Calculated properties

aqueous [Ru(NH3)4(H2O)2]³⁺, octahedral, doublet by B3LYP-D4/C-PCM with no outer waters -> shortest bond length from Ru to ammonia 2.071 Å, longest bond length from Ru to ammonia 2.125 Å, Ru–O(H2O) bond length 2.082 Å